Within r2SCAN+rVV10, cubic LuNi₄Sn (F4̄3m) is found to have a formation energy from the elements of -0.39 eV atom⁻¹.
Within GGA-PBEsol, monoclinic ordered C₂Si₀.₅Ge₂.₅ (Cm) is found to have a formation energy from the elements of 0.54 eV atom⁻¹.
Within PET-OMat-S (machine-learned potential), orthorhombic MnHgS₂ (Pmc2₁) (remark: not the ground state) is found to have a formation energy from the elements of -0.34 eV atom⁻¹.
Within r²SCAN, monoclinic Sc₄Pd₃PtZn₂ (Cm) is found to have a formation energy from the elements of -0.86 eV atom⁻¹.
Within HSE06+D3(BJ), monoclinic ZrSe₂S₆ (C2/m) is found to have a formation energy from the elements of -0.43 eV atom⁻¹.
Within SCAN+rVV10, monoclinic AgZnInS₃ (Cm) is found to have a formation energy from the elements of -0.69 eV atom⁻¹.
tetragonal Sc₄Zr (I4/m) was studied in DFT-LDA, where its formation energy from the elements equals 0.01 eV atom⁻¹.
tetragonal MoTiAl₂ (P4/mmm) was studied in HSE, where its formation energy from the elements equals -0.35 eV atom⁻¹.
Within r²SCAN, TiOs2Ge (Fm-3m) is found to have a formation energy from the elements of -0.44 eV atom⁻¹.
monoclinic Al₂SSe₂ (C2/m) was studied in DFT-LDA (remark: doubtful: it includes the strain energy of another functional's geometry), where its formation energy from the elements equals -0.92 eV atom⁻¹.
InGa3P3As (R3m) was studied in DFT-LDA (remark: doubtful: it includes the strain energy of another functional's geometry), where its formation energy from the elements equals -0.31 eV atom⁻¹.
Within GAM, tetragonal ordered MgGe₀.₅Si₀.₅N₂ (I4̄) is found to have a formation energy from the elements of -0.50 eV atom⁻¹.
orthorhombic LaRhPt (Imma) was studied in r2SCAN-L (remark: doubtful: it includes the strain energy of another functional's geometry), where its formation energy from the elements equals -0.93 eV atom⁻¹.
Hg5S4Se (I4/mmm) was studied in PET-OMAD-S (machine-learned potential), where its formation energy from the elements equals -0.08 eV atom⁻¹.
tetragonal Hf₂WIn (P4/mmm) was studied in r²SCAN, where its formation energy from the elements equals -0.19 eV atom⁻¹.
RuCuGaAl (F-43m) was studied in MACE-MPA-0 (machine-learned potential), where its formation energy from the elements equals -0.31 eV atom⁻¹.
Mg4RhCd (P4/mmm) was studied in AM05 (remark: doubtful: it includes the strain energy of another functional's geometry), where its formation energy from the elements equals -0.20 eV atom⁻¹.
TiS2 (Pca21) was studied in rMS-RPBEl, where its formation energy from the elements equals -1.02 eV atom⁻¹. Measurements on TiS2 (A (low-temperature solid), P-3m1) find a formation enthalpy of -407.1 kJ/mol (298 K).
Within MACE-MPA-0 (machine-learned potential), Li2Ca2BrCl5 (P1) is found to have a formation energy from the elements of -2.22 eV atom⁻¹.
Within PET-OMAD-S (machine-learned potential), BaCuAl6 (P4/mmm) is found to have a formation energy from the elements of -0.17 eV atom⁻¹.
Within HSE, monoclinic W₄NbMo₃ (Cm) is found to have a formation energy from the elements of -0.06 eV atom⁻¹.
orthorhombic Ti₂RuMoN₂ (Imm2) was studied in TM (remark: doubtful: it includes the strain energy of another functional's geometry), where its formation energy from the elements equals -0.81 eV atom⁻¹.
Within r2SCAN+D3(BJ)-ATM+SOC, Cs5HBr3F (Cm) (remark: doubtful: it includes the strain energy of another functional's geometry) is found to have a formation energy from the elements of -1.90 eV atom⁻¹.
Within DFT-LDA, tetragonal ordered Cs₀.₅Rb₀.₅LiS (P4mm) is found to have a formation energy from the elements of -1.35 eV atom⁻¹.
Within HSE, trigonal Sc₆Sn₂N (P3̄m1) (remark: doubtful: it includes the strain energy of another functional's geometry) is found to have a formation energy from the elements of -0.89 eV atom⁻¹.
monoclinic Pt₅Zn (C2/m) was studied in r²SCAN, where its formation energy from the elements equals -0.25 eV atom⁻¹.
Within DFT-LDA, monoclinic CaWO₄ (P2/c) is found to have a formation energy from the elements of -2.96 eV atom⁻¹. Experiment gives CaWO4 (I41/a) a formation enthalpy of -381.5 kcal/mol, or -2.757 eV/atom (298 K, hydrogen reduction equilibrium).
Within GGA-PBEsol, Co2PdNi3As3 (Amm2) is found to have a formation energy from the elements of -0.26 eV atom⁻¹.
tetragonal AuInTe₂ (P4̄m2) was studied in MS2 (remark: doubtful: it includes the strain energy of another functional's geometry), where its formation energy from the elements equals -0.19 eV atom⁻¹.
Within r2SCAN+D3(BJ)-ATM+SOC, Ti4IrPt (P4/mmm) is found to have a formation energy from the elements of -0.77 eV atom⁻¹.
Within r²SCAN, monoclinic Ta₂RuCN₂ (Pm) is found to have a formation energy from the elements of -0.35 eV atom⁻¹.
cubic ScZr₃C (Pm3̄m) was studied in r²SCAN, where its formation energy from the elements equals -0.35 eV atom⁻¹.